Simulation summary

Crystal & Symmetry & System & Method & Remark & Result \\
\hline
Ge$_3$S$_2$I$_2$ & C2/m & freestanding sheet, 1 monolayer & DFT-LDA & doubtful & directionally averaged hole effective mass (harmonic mean) 0.125 mₑ \\
MgAl2Se2S2 & C2 & - & AM05 & - & directionally averaged hole effective mass (harmonic mean) 1.234 mₑ; formation energy referenced to the I$\bar{4}$2m phases of MgAl$_2$Se$_4$ and MgAl$_2$S$_4$ 1.806 meV/atom \\
Zn$_2$GeO$_4$ (zinc orthogermanate) & R$\bar{3}$ & - & r2SCAN meta-GGA & doubtful & directionally averaged hole effective mass (harmonic mean) 3.468 mₑ \\
Ca2In2S5 & P-3m1 & sheet, 2 layers & rVV10 & - & directionally averaged hole effective mass (harmonic mean) 0.495 mₑ \\
Na4C4P3N & Fmm2 & - & TASK & doubtful & directionally averaged hole effective mass (harmonic mean) 1.753 mₑ \\
Sc$_2$Bi$_2$Se$_4$TeS & C2/m & - & r2SCAN+rVV10 & - & directionally averaged hole effective mass (harmonic mean) 0.455 mₑ; formation energy referenced to the C2/m phases of Bi$_4$Se$_4$TeS and Sc$_4$Se$_4$TeS 28.86 meV/atom \\
ScIn$_3$Cr$_2$O$_{12}$ & Amm2 & - & r2SCAN meta-GGA & doubtful & directionally averaged hole effective mass (harmonic mean) 1.458 mₑ \\
Cu$_2$GeS$_2$Te & Imm2 & - & r2SCAN+rVV10 & - & directionally averaged hole effective mass (harmonic mean) 0.241 mₑ \\
Ag2InSbSe4 & Aem2 & - & r2SCAN meta-GGA & doubtful & directionally averaged hole effective mass (harmonic mean) 1.046 mₑ \\
Ba4SO3 & P-43m & - & BEEF-vdW & doubtful & directionally averaged hole effective mass (harmonic mean) 2.992 mₑ \\
Cd$_3$Zn$_2$Se$_2$Te$_3$ & R3m & - & DFT (PBEsol) & - & directionally averaged hole effective mass (harmonic mean) 0.171 mₑ; isotropic shear modulus μ (Hill approximation) 18.03 GPa; Hill-averaged Young's modulus 48.13 GPa; elastic modulus C$_{11}$ 76.69 GPa; elastic modulus C$_{12}$ 35.62 GPa \\
Ga$_5$P$_4$As & I$\bar{4}$m2 & - & r2SCAN meta-GGA & - & directionally averaged hole effective mass (harmonic mean) 0.209 mₑ \\
ZrW$_2$O$_8$ (zirconium tungstate) & C2/m & - & DFT (PBEsol) & doubtful & directionally averaged hole effective mass (harmonic mean) 3.410 mₑ \\
NaCu3ZrTeSeS2 & Cm & - & WC & - & directionally averaged hole effective mass (harmonic mean) 0.662 mₑ \\
Ba$_4$Si$_2$Te$_5$S$_3$ & P1 & - & SCAN & - & directionally averaged hole effective mass (harmonic mean) 1.179 mₑ \\
Li$_3$Lu$_3$SeS$_5$ & Cm & - & DFT (PBEsol) & - & directionally averaged hole effective mass (harmonic mean) 0.757 mₑ; isotropic shear modulus μ (Hill approximation) 34.98 GPa; Hill-averaged Young's modulus 86.11 GPa; largest normal-mode wavenumber at the simulation cell's Brillouin-zone center 292.8 cm^-1; formation energy referenced to the R$\bar{3}$m phases of LiLuS$_2$ and LiLuSe$_2$ 3.367 meV/atom; Poisson's ratio ν$_H$ in the Hill approximation 0.231 \\